## HfPdGa (space group #187)
SG4 results
formation energy: -0.73 eV per atom

## RbAcTe2 (space group #194)
PET-MAD-S 1.6 (machine-learned potential) results
formation energy: -1.73 eV per atom

## ordered CoSi0.75Ge1.25 (space group #215)
optB88-vdW results
remark: doubtful: it includes the strain energy of another functional's geometry
formation energy: -0.09 eV per atom

## Zr4VCr3Ge4 (space group C2/m)
r²SCAN results
remark: doubtful
formation energy: -0.64 eV per atom

## Ga4P2AsSb (space group #156)
optB88-vdW results
formation energy: -0.27 eV per atom

## Mg2Ta2IBr7 (space group Cm)
HSE06+D3(BJ) results
formation energy: -1.12 eV per atom

## ordered In0.5Ga0.5Te (space group #140)
GGA-PBEsol results
formation energy: -0.27 eV per atom

## Cu2HgIn2Se4S (space group #8)
LDA results
remark: doubtful: it includes the strain energy of another functional's geometry
formation energy: -0.39 eV per atom

## V4Ni (space group #12)
RPA@r2SCAN results
formation energy: -0.04 eV per atom

## ZrTiCu (space group #74)
HSE06 results
remark: doubtful: it includes the strain energy of another functional's geometry
formation energy: 0.07 eV per atom

## Sc2In2AlN5 (space group #12)
GAM results
remark: doubtful: it includes the strain energy of another functional's geometry
formation energy: -0.21 eV per atom

## MgSbO2F (space group P21/m)
LDA results
remark: doubtful: it includes the strain energy of another functional's geometry
formation energy: -2.53 eV per atom

## Ti3Mo3Si4 (space group #38)
GAM results
remark: doubtful: it includes the strain energy of another functional's geometry
formation energy: -0.93 eV per atom

## W2Al2S5O3 (space group #1)
LDA results
remark: doubtful: it includes the strain energy of another functional's geometry
formation energy: -1.40 eV per atom

## YRu2P2 (space group #139)
r2SCAN+rVV10 results
remark: doubtful: it includes the strain energy of another functional's geometry
formation energy: -1.15 eV per atom

## ordered Mg0.5Zn1.5Pd (space group #191)
r2SCAN+SOC results
formation energy: -0.45 eV per atom